DFT results

K2SiP2 in Ibam by HSE => theoretical least direct gap 2.56 eV, density 2.05 g/cm³
spinel Lu2MgSe4 by r²SCAN => bulk modulus 59 GPa
RbBiF6 in No. 148 by HSE => theoretical least direct gap 5.93 eV, density 3.08 g/cm³
L12 Pt3Zn by r²SCAN => theoretical band gap 0.0 eV